Within r²SCAN+U, Ni2P5O15 (P2/c) is found to have a NN P–O separation of 1.47 Å and a NN Ni–O separation of 1.96 Å.
Ta3Ru (Immm, no. 71) was studied in DFT (r2SCAN), where its imaginary part of the interband dielectric function at 3 eV equals 18 and its imaginary part of the interband dielectric function at 5 eV equals 15.